interstitial H in amorphous In-Sn-Zn oxide (In:Sn:Zn = 4:1:1) by HSE06 (relaxed in HSE06) (remark: a learned potential made the glass; not checked against measurements; the RPA puts such levels lower in energy) => standard deviation over samples of the transition level (+1/-1, between each charge's most stable site, counting only the hydride at -1) 0.11 eV